transition-state theory on rev-vdW-DF2//r2SCAN+rVV10 gives the etch step (*Ge)2GeBr2 → the surface without it + GeBr2(g) (GeBr2 leaving; once the site has reacted with 1 Br2) on Ge(100)-(2×1), with one Br on each dimer atom (1.28 nm² cell) (remark: r2SCAN+rVV10 missed its lab check on barriers; a lower path may exist; includes the strain of a crowded layer; one ligand starts as a bridge to another atom; other bonds change too) a log10(k/s⁻¹) for barrier crossing at 25 °C of 4.4, a log10(k/s⁻¹) for barrier crossing at 250 °C of 8.0 and a log10(k/s⁻¹) for barrier crossing at 600 °C of 10.0.

transition-state theory on HSE06-D3(BJ)//r2SCAN+rVV10 gives the reaction SiH3CH3(g) → SiH3* + CH3* (dissociative adsorption) at the two atoms of the upper terrace's last dimer (bare Si and bare Si) on otherwise H-covered Si(001)-2×1 with rebonded SB steps (4.73 nm² cell) (remark: r2SCAN+rVV10 missed its lab check on barriers; a bare dimer is flat rather than buckled in some state) a log k (base 10, s⁻¹) referenced to the adsorbed state, T = 800 °C of 6.5 and a log k (base 10, s⁻¹) referenced to the adsorbed state, T = 1000 °C of 7.4.

transition-state theory on HSE06-D3(BJ)//r2SCAN+rVV10 gives the reaction O-H* + O-Fe(C5H5)* → (O)2Fe* + CpH (later ligand exchange; following O-H* + FeCp2 → O-Fe(C5H5)* + CpH; the grafted Fe is bonded to one O and one OH of the surface) on amorphous SiO2 with 4.1 OH per nm² (1.45 nm² cell) (remark: r2SCAN+rVV10 missed its lab check on barriers; a spin crossing wasn't calculated; a structure isn't fully relaxed; its electronic state is in doubt; may be largely strain; one patch of a glass that a learned potential made; the path was followed in a higher electronic state) a log10 of the rate constant in s⁻¹ at 100 °C of -15.4, a log10 of the rate constant in s⁻¹ at 200 °C of -9.6, a log10 of the rate constant in s⁻¹ at 300 °C of -5.8 and a log10 of the rate constant in s⁻¹ at 400 °C of -3.1.

transition-state theory on HSE06-D3(BJ)//r2SCAN+rVV10 with a ωB97M-V cluster correction predicts that the etch step (*N)2(*NH)SiF + HF(g) + NH3(g) → (*N)(*NH)SiF2 + *NH + NH3(g) (HF breaking the Si-N back bond (to *N), with NH3 as the proton's relay) on β-Si3N4(0001) slab capped with 6.0 OH/nm² and 6.0 NH/nm² (1.50 nm² cell) (remark: r2SCAN+rVV10 missed its lab check on barriers; a proton is already shared or passed in the adsorbed state; the products lie above the transition state; the surface is metastable, as it has a lower form) has a decadic logarithm of the barrier-crossing rate constant in s⁻¹ from the adsorbed state at 25 °C of -5.5, a decadic logarithm of the barrier-crossing rate constant in s⁻¹ from the adsorbed state at 250 °C of 2.6 and a decadic logarithm of the barrier-crossing rate constant in s⁻¹ from the adsorbed state at 600 °C of 6.9.

transition-state theory on rev-vdW-DF2//r2SCAN+rVV10 gives the reaction O-Ti(NMe2)3* → O-TiH(NMe2)2* + MeN=CH2 (β-hydride elimination; following O-H* + Ti(NMe2)4 → O-Ti(NMe2)3* + HNMe2; the grafted Ti is bonded to one O of the surface) on anatase TiO2(001) surface hydroxylated with 4.7 singly coordinated (terminal) OH per nm² (1.28 nm² cell) (remark: not checked against measurements; the products lie above the transition state; the saddle may be that of another motion; the starting surface has a lower form) a log10 of the rate constant in s⁻¹ at 100 °C of -13.3, a log10 of the rate constant in s⁻¹ at 200 °C of -7.7, a log10 of the rate constant in s⁻¹ at 300 °C of -4.1 and a log10 of the rate constant in s⁻¹ at 400 °C of -1.5.

transition-state theory on RPBE//r2SCAN+rVV10 gives the reaction CoCp(CO)2 → Co(C5H5)(CO)* + CO* (dissociative adsorption) on uncovered Pt(111) surface (1.07 nm² cell) (remark: r2SCAN+rVV10 missed its lab check on barriers; a structure isn't fully relaxed; its electronic state is in doubt) a log k (base 10, s⁻¹) referenced to the adsorbed state, T = 100 °C of 8.2, a log k (base 10, s⁻¹) referenced to the adsorbed state, T = 200 °C of 9.2, a log k (base 10, s⁻¹) referenced to the adsorbed state, T = 300 °C of 9.9 and a log k (base 10, s⁻¹) referenced to the adsorbed state, T = 400 °C of 10.3.

transition-state theory on rev-vdW-DF2//r2SCAN+rVV10 gives the reaction H* + H* → H2(g) (recombinative desorption) at two top atoms that face each other across a trough (Ge-H and Ge-H) on H-terminated Si(110) (1.25 nm² cell) (remark: r2SCAN+rVV10 missed its lab check on barriers) a log10 of the rate constant in s⁻¹ at 400 °C of 2.0, a log10 of the rate constant in s⁻¹ at 600 °C of 4.9, a log10 of the rate constant in s⁻¹ at 800 °C of 6.8 and a log10 of the rate constant in s⁻¹ at 1000 °C of 8.0.

transition-state theory on HSE06-D3(BJ)//r2SCAN+rVV10 gives the reaction PH2C(CH3)3(g) → PHC(CH3)3* + H* (dissociative adsorption; PHC(CH3)3 goes to the Ga atom and H to the As atom) at the two atoms of one dimer (bare Ga and bare As) on clean GaAs(001)-c(4×4)α (the dimer is the middle one of its block, 1.28 nm² cell) (remark: r2SCAN+rVV10 missed its lab check on barriers) a log k (base 10, s⁻¹) referenced to the adsorbed state, T = 400 °C of 1.8, a log k (base 10, s⁻¹) referenced to the adsorbed state, T = 550 °C of 3.9 and a log k (base 10, s⁻¹) referenced to the adsorbed state, T = 700 °C of 5.3.

transition-state theory on HSE06-D3(BJ)//r2SCAN+rVV10 predicts that the reaction B(C2H5)3(g) → B(C2H5)2* + C2H5* (dissociative adsorption; B(C2H5)2 goes to the In adatom and C2H5 to the In rest atom) at an adatom and the nearest rest atom (bare In and bare In) on clean InN(0001)-2×2 with In adatoms (1.30 nm² cell) (remark: r2SCAN+rVV10 missed its lab check on barriers; its electronic state is in doubt; the path was followed in a higher electronic state; the surface has already gained unpaired spins) has a log k (base 10, s⁻¹) referenced to the adsorbed state, T = 400 °C of 5.2, a log k (base 10, s⁻¹) referenced to the adsorbed state, T = 550 °C of 6.6 and a log k (base 10, s⁻¹) referenced to the adsorbed state, T = 700 °C of 7.6.

transition-state theory on r2SCAN+rVV10 predicts that the etch step *MoI + *I → MoI2(g) (the Mo is an adatom, and takes I from the terrace) on Mo(110) at a terrace loading of 0.9 I/nm² (1.12 nm² cell) (remark: not checked against measurements; a higher saddle may lie on the way; the products lie above the transition state) has a log10 of the rate constant for crossing the barrier (in s⁻¹) at 25 °C of 7.5, a log10 of the rate constant for crossing the barrier (in s⁻¹) at 250 °C of 9.6 and a log10 of the rate constant for crossing the barrier (in s⁻¹) at 600 °C of 10.8.

transition-state theory on rev-vdW-DF2//r2SCAN+rVV10 gives the reaction RuO4 → RuO3* + O* (dissociative adsorption) on uncovered Ir(111) surface (1.02 nm² cell) (remark: r2SCAN+rVV10 missed its lab check on barriers; a barrierless path may exist; a lower path may exist) a log k (base 10, s⁻¹) referenced to the adsorbed state, T = 100 °C of 7.7, a log k (base 10, s⁻¹) referenced to the adsorbed state, T = 200 °C of 8.8, a log k (base 10, s⁻¹) referenced to the adsorbed state, T = 300 °C of 9.6 and a log k (base 10, s⁻¹) referenced to the adsorbed state, T = 400 °C of 10.1.

transition-state theory on HSE06-D3(BJ)//r2SCAN+rVV10 gives the ligand transfer F* + SiCl(CH3)3 → Cl* + SiF(CH3)3, which hands Cl to a top Al atom (originally bonded to 3 O and 3 F) on fluorinated α-Al2O3(0001) with 15.3×10¹⁴ F/cm² (1.37 nm² cell) (remark: r2SCAN+rVV10 missed its lab check on barriers; a lower path may exist; a surface atom is also pulled from its site) a common logarithm of the elementary-step rate constant in s⁻¹ at 150 °C, referenced to the adsorbed state of -20.2, a common logarithm of the elementary-step rate constant in s⁻¹ at 250 °C, referenced to the adsorbed state of -13.7 and a common logarithm of the elementary-step rate constant in s⁻¹ at 350 °C, referenced to the adsorbed state of -9.3.

transition-state theory on r2SCAN+rVV10 predicts that the etch step *TaBr2 + *Br → TaBr3(g) (the Ta is an adatom, and takes Br from the terrace) on Ta(110) at a terrace loading of 3.3 Br/nm² (1.23 nm² cell) (remark: not checked against measurements; other bonds change too; the products lie above the transition state) has a log10 of the rate constant for crossing the barrier (in s⁻¹) at 25 °C of -2.3, a log10 of the rate constant for crossing the barrier (in s⁻¹) at 250 °C of 4.0 and a log10 of the rate constant for crossing the barrier (in s⁻¹) at 600 °C of 7.4.

transition-state theory on r2SCAN+rVV10 gives the etch step (*N)(*O)2SiF + HF(g) + H2O(g) → (*N)(*O)SiF2 + *OH + H2O(g) (HF breaking the Si-O back bond, with H2O as the proton's relay) on amorphous Si2N2O terminated with 1.7 NH2, 3.4 OH and 3.4 NH groups per nm² (at the Si that starts bonded to F at 1.59, O at 1.62, O at 1.62 and N at 1.70 Å, whose 1.62 Å bond breaks, 1.18 nm² cell) (remark: this method missed its lab check on barriers; a higher saddle may lie on the way; a lower path may exist; its edge-sharing tetrahedra may be unusually reactive; one patch of a glass that a learned potential made; one site of one small amorphous model; the surface is metastable, as it has a lower form) a decadic logarithm of the barrier-crossing rate constant in s⁻¹ from the adsorbed state at 25 °C of -23.7, a decadic logarithm of the barrier-crossing rate constant in s⁻¹ from the adsorbed state at 250 °C of -8.6 and a decadic logarithm of the barrier-crossing rate constant in s⁻¹ from the adsorbed state at 600 °C of -0.6.